Simulation summary

Formula	Space group	System	Theory	Remark	Closest tin–zinc distance, charge state -2 [Å]	Sn displacement from the ideal lattice site, charge state -2 [Å]
ordered Mg$_{0.25}$Zn$_{0.75}$Se	P$\bar{4}$3m	Sn$_{\mathrm{Se}}$ center, ordered alloy	DD-RSH-CAM	this charge state isn't settled	2.50	0.10